DFT results

Task: estimate the vdW-DF3-opt1 result for V2MoGe2 [No. 127] (biaxially strained by +2% in the (110) plane, cell otherwise fixed).
Answer: electronic density of states near the Fermi level (within about 0.2 eV) 0.959 states/eV per atom

Q: What does HSE03 give for Sc2MnCuC [No. 123] (remark: not the ground state)?
A: The electronic density of states near the Fermi level (within about 0.2 eV) is 0.327 states/eV per atom, the spin polarization around the Fermi energy is 23.37 % and the maximum local spin moment is 3.129 μB.

Q: What does GGA-PBEsol give for Zn6LaSc [No. 123]?
A: The electronic density of states near the Fermi level (within about 0.2 eV) is 0.365 states/eV per atom.

Q: What does r²SCAN give for AgCu [No. 123] (uniaxial [100] strain of +2%, laterally clamped)?
A: The electronic density of states near the Fermi level (within about 0.2 eV) is 0.277 states/eV per atom, the strain energy is 3.030 meV/atom and the uniaxial stress (tension positive) is 3.512 GPa.